{"compound": "formation of [Ru(C5H7O2)(H2O)4]²⁺ and 2 H2O from [Ru(H2O)6]³⁺ and C5H7O2⁻ in aqueous solution", "system": "ligand, in any protonation state: acetylacetonate", "method": "PBE0-D3(BJ)/SMD//B3LYP-D4 with no outer waters", "remark": "the same calculation in ωB97M-V/SMD missed its lab check; the method's mean absolute error on like measurements is 8.8 log units", "log10 of the binding constant at 25 °C": 30.6}
{"compound": "a-InGaZnO4 (cooling rate 270 K/ps)", "system": "O atom (bonded to 1 Ga and 3 Zn; 2.72 Å from the defect) at interstitial H (charge -1; as a hydroxyl; nearest metals Ga at 2.5 Å, Ga at 2.6 Å, Zn at 2.6 Å, Ga at 2.8 Å and Zn at 2.9 Å)", "method": "LAK on r2SCAN geometries", "remark": "such values missed their lab check; a learned potential made the glass; it may ionize in a larger cell; metals trap two of the electrons, and in HSE06 such forms are almost never as stable as charge +1", "quadrupole coupling C_Q of ¹⁷O [MHz]": 2.29}
{"compound": "B-doped wurtzite Al0.75Sc0.25N with B on 8.33% of cation sites", "system": "no applied stress, one SQS realization with cell contents Al32Sc12B4N48", "method": "r2SCAN", "remark": "the same calculation in r2SCAN+rVV10 missed its lab check", "electromechanical coupling kt² [%]": 14.8}
{"compound": "a free-standing (011) film of 8 cation layers cut from polar orthorhombic (Pca21) Hf0.5Zr0.5O2", "system": "polar axis c, Hf and Zr in alternate planes, with 2 H2O taken up on each face per 37 Å² cell", "method": "r2SCAN+rVV10", "remark": "not checked against measurements; it may have no barrier to the lower form; only metastable", "mean bond length in cation layer 1 (counted from the polarization's positive face) [Å]": 2.113, "mean bond length in cation layer 2 (counted from the polarization's positive face) [Å]": 2.145, "mean bond length in cation layer 3 (counted from the polarization's positive face) [Å]": 2.118, "mean bond length in cation layer 4 (counted from the polarization's positive face) [Å]": 2.126, "mean bond length in cation layer 5 (counted from the polarization's positive face) [Å]": 2.119, "mean bond length in cation layer 6 (counted from the polarization's positive face) [Å]": 2.131}
{"compound": "one Cr atom on a free-standing h-BN monolayer with a four-atom vacancy (one B atom plus its three nearest neighbors removed)", "system": "at its energetically most favourable site", "method": "r2SCAN+rVV10", "distance from the sheet's mid-plane [Å]": 0.00, "Bader charge of Cr [e]": 0.83, "Hirshfeld moment of Cr [μB]": 3.98, "net spin moment [μB]": 4, "shortest Cr-B distance [Å]": 2.31}
{"compound": "bare W(110)", "system": "HfI4 adsorbed on a full inhibitor layer of acetic acid (bound by AcOH → C2H3O2* + ½ H2; 7.4 per nm²), 1.48 nm² cell, gas at 10 Pa", "method": "transition-state theory on optB88-vdW//r2SCAN+rVV10", "remark": "not checked against measurements; with estimated vibrations", "log10 of the equilibrium fractional coverage by the intact molecule, ignoring reactions (250 °C)": -8.8}
{"compound": "substitutional Rh on the Ru site in amorphous Ru46W28N26", "system": "mean value over the sites sampled", "method": "PBEsol on r2SCAN geometries", "remark": "not checked against measurements; a learned potential made the glass; some hops end in hardly any well; only 2 sites gave a value; sites were chosen for an easy hop of the host's atom", "barrier to hop into a neighbouring Ru vacancy [eV]": 0.63, "activation energy of the vacancy hop relative to Ru's own (barrier difference less binding) [eV]": -0.37}
{"compound": "diamond cubic Si", "space_group": "Fd-3m", "system": "Au on Si's site next to C on Si's site, net spin 0 μB at charge +1 and 1 μB at charge 0", "method": "DD-r2SCAN", "remark": "such values missed their lab check", "relaxation energy (charge +1, from the geometry of charge 0) [eV]": 0.09, "Huang Rhys factor (charge +1, from the geometry of charge 0)": 4.5, "effective phonon energy (charge +1, along the +1/0 configuration coordinate) [meV]": 20, "relaxation energy (charge 0, from the geometry of charge +1) [eV]": 0.10, "Huang Rhys factor (charge 0, from the geometry of charge +1)": 4.7, "effective phonon energy (charge 0, along the +1/0 configuration coordinate) [meV]": 21}
{"compound": "gallium zinc oxide (amorphous, 5 Ga per 1 Zn)", "system": "O atom (bonded to 3 Ga; 2.94 Å from the defect) at interstitial H (charge -1; as a hydroxyl; nearest metals Ga at 2.4 Å, Ga at 2.4 Å, Zn at 2.9 Å, Ga at 2.9 Å and Ga at 3.3 Å)", "method": "r2SCAN", "remark": "such values missed their lab check; a learned potential made the glass; metals trap two of the electrons, and in HSE06 such forms are almost never as stable as charge +1", "quadrupole coupling C_Q of ¹⁷O [MHz]": 6.41, "field-gradient asymmetry η": 0.28}
{"compound": "Cu adatom on free-standing graphene with a hexavacancy (one six-membered ring missing) whose 6 rim atoms are replaced by O", "method": "RPBE on r2SCAN+rVV10 geometries", "remark": "the same calculation in r2SCAN+rVV10 missed its lab check", "binding energy (at its deepest site, against the free atom, positive if bound) [eV]": -0.02, "energy relative to the free atom (at the transition state for passing through) [eV]": 0.48, "energy relative to an adatom on the pristine sheet (at its deepest site) [eV]": -0.08, "energy relative to an adatom on the pristine sheet (at the transition state for passing through) [eV]": 0.37}
{"compound": "reaction Mo((CH3)3CN)2(N(CH3)2)2* → Mo((CH3)3CN)2(N(CH3)2)* + N(CH3)2* on Mo(110) precovered with 24.0 B per nm²", "system": "supercell area of 1.75 nm²", "method": "r2SCAN+rVV10//rev-vdW-DF2", "remark": "the same calculation in rev-vdW-DF2 missed its lab check on clean surfaces' barriers; the search may have missed a lower arrangement of the layer", "activation barrier from the adsorbed reactant [eV]": 0.50, "energy of the transition state relative to the gas-phase reactant [eV]": -3.60}
{"compound": "acid-hydrolytic rupture of the Si–N linkage of SiF3-N(SiH3)2 (a molecular model of silicon nitride) by H3O⁺ in aqueous media", "system": "associative pathway, 3 additional explicit waters, etchant concentration 1 mol/L", "method": "ωB97M-V/SMD//B3LYP-D4", "remark": "this method missed its lab check", "electronic energy of the third intermediate relative to the separated reactants (adduct) [kJ/mol]": -46.5, "electronic energy of the fourth transition state relative to the separated reactants (Si-N breaks) [kJ/mol]": -27.8, "electronic energy of the product complex relative to the separated reactants [kJ/mol]": -59.5}
{"compound": "Br2 on clean Ru(0001)", "system": "coverage 0.99 per nm², reacted: split into 2 × Br (on Ru), 1 Br-Br bond opened", "method": "vdW-DF2", "remark": "the same calculation in r2SCAN+rVV10 missed its lab check", "reactive adsorption energy from the gas (negative if exothermic) [eV]": -4.18}
{"compound": "a-Si3N4 with NH2 and NH surface densities of 4.3 and 4.3 nm⁻²", "system": "band of the bend of NH bonded to two Si (the 2nd highest in wavenumber of 3 such; 3 modes per cell), 1.2 nm² surface cell", "method": "r2SCAN+rVV10", "remark": "not checked against measurements; one small patch, and a learned potential made the glass", "infrared intensity (per cell, field normal to the surface) [km/mol]": 26}
{"compound": "sapphire (Al2O3)", "system": "N_i migration, path: the lowest for long-range travel, charge +3", "method": "HSE06", "remark": "depends on the cell's size; not checked against measurements", "migration barrier [eV]": 3.23, "migration volume (positive if pressure raises the barrier) [Å³]": 5.0, "slope of the migration barrier with tensile biaxial strain in the (001) plane [meV/%]": -361, "slope of the migration barrier with tensile strain under uniaxial stress along [100] (minimum over orientations) [meV/%]": -202, "slope of the migration barrier with tensile strain under uniaxial stress along [100] (maximum over orientations) [meV/%]": -25}
{"compound": "breaking of the Si-O bond in a cluster model of SiO2, Si(OH)2F-OSi(OH)3, on reaction with OH⁻ in the aqueous phase", "system": "1 further explicit water, etchant at 1 mol/L, associative path", "method": "r2SCAN-D4/SMD//B3LYP-D4", "remark": "this method missed its lab check; with so few waters the separated reactants lie too high, so the etchant seems too reactive", "Gibbs energy of the reactant complex relative to the separated reactants (25 °C) [kJ/mol]": -69.8, "Gibbs energy of the first transition state relative to the separated reactants (Si-O forms and H transfer, 25 °C) [kJ/mol]": -25.9, "Gibbs energy of the intermediate relative to the separated reactants (adduct, 25 °C) [kJ/mol]": -62.7, "Gibbs energy of the second transition state relative to the separated reactants (Si-O breaks, 25 °C) [kJ/mol]": -27.3, "Gibbs energy of the product complex relative to the separated reactants (25 °C) [kJ/mol]": -55.8}
{"compound": "an isolated pair of neutral C and Cd atoms", "system": "lowest electronic state found, head-on collision, by centre-of-mass energy", "method": "scalar-relativistic Hartree-Fock", "remark": "not checked against measurements", "distance of closest approach (at 1 eV) [Å]": 1.773, "distance of closest approach (at 3 eV) [Å]": 1.624, "distance of closest approach (at 10 eV) [Å]": 1.385, "distance of closest approach (at 30 eV) [Å]": 1.111, "distance of closest approach (at 100 eV) [Å]": 0.834, "distance of closest approach (at 300 eV) [Å]": 0.626}
{"compound": "individual Cl atom on the (111) surface of Al", "method": "r2SCAN+rVV10", "remark": "this method missed its lab check on barriers", "hopping diffusion barrier in the easiest direction [eV]": 0.170}
{"compound": "3C-SiC", "space_group": "F-43m, cubic", "system": "O in an interstitial position", "method": "DD-RSH-CAM", "remark": "a further charge may be stable; a lower state may be missing; this method missed its lab check", "only stable charge [e]": 0.00}
{"compound": "(0001)-oriented wurtzite Al0.67Sc0.33N between shorted (111)-oriented platinum electrodes", "system": "8 cation planes thick, ordered alloy with zigzag chains of the rarer cation, at +1% biaxial strain, fcc Pt strained to fit the film, abrupt single-domain model", "method": "r2SCAN+rVV10", "remark": "not checked against measurements", "lower principal strain of the electrode to fit the film (positive if tensile) [%]": 2.3, "higher principal strain of the electrode to fit the film (positive if tensile) [%]": 2.8}
{"compound": "F2/α-quartz SiO2(0001) (bare, Si–O–Si-terminated)", "system": "associative (non-dissociative) adsorption at 0.70 nm⁻²", "method": "RPBE-D3//r2SCAN+rVV10", "remark": "not checked against measurements", "adsorption energy (negative if bound) [eV]": -0.06}
{"compound": "a 3-atom Ru cluster on bare TaC(100)", "system": "lowest form found, unreacted with the surface", "method": "RPBE", "remark": "the same calculation in r2SCAN+rVV10 missed its lab check", "binding energy per atom against isolated adatoms (positive if bound) [eV]": 0.57, "energy to detach one atom as an isolated adatom [eV]": 0.90, "energy per atom relative to the bulk metal [eV]": 1.19, "binding energy per atom against free atoms (positive if bound) [eV]": 4.79}
{"compound": "breaking of the Si-O bond in a cluster model of SiO2, Si(OH)3-OSiH3, on reaction with H2PO4⁻ in the aqueous phase", "system": "associative pathway, 3 additional explicit waters, etchant concentration 1 mol/L", "method": "PBE0-D3(BJ)/SMD//B3LYP-D4", "remark": "this method missed its lab check; the change with temperature is unreliable", "log10 of the Eyring rate per bond in s⁻¹ (80 °C, 1 mol/L of etchant)": 1.9, "log10 of the Eyring rate per bond in s⁻¹ (160 °C, 1 mol/L of etchant)": 2.1}
{"compound": "acac_ad + HCOOH_ad → Hacac_ad + HCOO_ad on the (211) surface of Rh", "system": "Hacac: acetylacetone (enol), acac: acetylacetonate", "method": "r2SCAN+rVV10//rev-vdW-DF2", "remark": "not checked against measurements; the slab's lower magnetic state isn't used", "reaction energy (each species adsorbed separately) [eV]": -0.63}